Formula, Case, Method, Remark, ¹⁷O quadrupolar coupling constant C_Q [MHz], Electric-field-gradient (EFG) asymmetry η
amorphous In-Ga-Zn oxide (In:Ga:Zn = 5:1:3), "O atom (bonded to 2 In, 1 Ga and 1 Zn; to 3 In and 1 Zn without the defect; 3.33 Å from the defect) at interstitial H (charge -1; as a hydroxyl; nearest metals Zn at 2.4 Å, Ga at 2.5 Å, In at 2.6 Å, In at 2.7 Å and In at 2.8 Å)", r²SCAN, "such values missed their lab check; a learned potential made the glass; metals trap two of the electrons, and in HSE06 such forms are almost never as stable as charge +1", -2.42, 0.56
amorphous In-Ga-O with In:Ga = 1:5, "O atom (bonded to 1 In and 2 Ga; 2.95 Å from the defect) at interstitial H (charge -1; as a hydroxyl; nearest metals Ga at 2.5 Å, Ga at 2.5 Å, Ga at 2.7 Å, Ga at 3.0 Å and Ga at 3.1 Å)", r²SCAN, "such values missed their lab check; a learned potential made the glass; metals trap two of the electrons, and in HSE06 such forms are almost never as stable as charge +1; includes a lasting rearrangement of the glass", 4.93, 0.63